r2SCAN+rVV10 run on Pca2₁ ZrO2 with 6.25% Sr on cation sites, compensated by vacancies on 3.12% of O sites, -2% biaxial strain relative to the polar phase's (001) plane, lowest-energy orientation for this phase, one Zr30Sr2O62 SQS cell finished: effective coordination number of Sr = 6.1, mean bond length of Sr = 2.456 Å, effective coordination number of Zr = 6.5, mean bond length of Zr = 2.136 Å, effective coordination number of O = 3.3, mean bond length of O = 2.139 Å
r2SCAN+rVV10 run on antipolar Pbca phase of Hf0.5Zr0.5O2 with Sr substituted on 6.25% of the cation sites and 3.12% of the O sites vacant for charge compensation, -2% biaxial strain relative to the polar phase's (001) plane, lowest-energy orientation for this phase, one Hf15Zr15Sr2O62 SQS cell finished: effective coordination number of Sr = 5.9, mean bond length of Sr = 2.463 Å, effective coordination number of Hf = 6.6, mean bond length of Hf = 2.123 Å, effective coordination number of Zr = 6.5, mean bond length of Zr = 2.142 Å